Pt2CeSi2 (100) surface in P4/nmm, d_slab = 8.4 Å by DFT-PBEsol → surface energy γ 1.6 J/m²